CuRbTe (P63/mmc, hexagonal) was studied in PET-OMAD, Reuss's bound at 300 K (on a structure that the potential relaxed and DFT didn't), where its MLFF Reuss bound on the bulk modulus at room temperature equals 26 GPa.

Within HSE06, NiK2Te4 (I4/m, tetragonal) is found to have a theoretical Eg^dir of 1.22 eV.

ZnBaSbF (P4/nmm, tetragonal) was studied in HSE06, where its theoretical bandgap equals 0.1 eV.

Within r2SCAN, RhReLi4Si2 (R3m, rhombohedral) is found to have a density of 5.80 g/cm³, an energy relative to the most stable decomposition products of 76 meV per atom, a crystal binding energy relative to isolated atoms of 3.93 eV per atom and a density of states at the Fermi level of 0.39 per eV per atom.

Within Boltzmann equation in PET-MAD, on a structure that the potential relaxed and DFT didn't, Pt2Ag2O3 (I41/amd, tetragonal) (temperature: 300) is found to have a fractional contribution of the wave-like channel to κph at room temperature from the BTE using a machine-learning potential (MLP) of 5 %, a four-phonon scattering fraction for heat-carrying phonons at room temperature (BTE, MLIP) of 18 % and a MLIP-BTE mean free path Λ50 at 50% thermal conductivity accumulation at room temperature of 17.6 nm.

K2NiP2 (Cmcm) was studied in r²SCAN+rVV10 with independent particles and HSE06's gap, where absorption reaches 1 per μm (remark: by direct transitions alone, 0.28 eV above the indirect gap), where its optical absorption edge taken at α = 1 μm⁻¹ equals 2.09 eV.

InBaKBr4 (Pnma, orthorhombic) was studied in r²SCAN+rVV10, where its formation energy equals -1.8 eV per atom.

Within r2SCAN, ZnPtGe (Pnma, orthorhombic) is found to have an average volume per atom of 16 Å³ per atom.

Within r²SCAN+rVV10, ordered Ge0.75Si0.25 (P3m1, trigonal) is found to have a density of 4.68 g/cm³ and a crystal binding energy relative to isolated atoms of 4.22 eV per atom.

As measured, K2SiF6 (Fm-3m) has a refractive index of 1.339 (single crystal, at 589 nm, 298 K). Within r²SCAN, of the electrons alone, at long wavelengths, cubic K2SiF6 is found to have an optical birefringence of 0.000 and an optical index n of 1.376.

SiHClF6 (P1, triclinic) was studied in HSE06, where its theoretical bandgap equals 5.3 eV.

In the lab, Sb2Te3 (R-3m) shows a density of 6.52 g/cm³ and a cohesive energy of 2.53 eV per atom (heats of formation). Within r²SCAN+rVV10, rhombohedral Sb2Te3 is found to have a density of 6.33 g/cm³, an energy relative to the most stable decomposition products of -36 meV per atom and a crystal binding energy relative to isolated atoms of 2.75 eV per atom.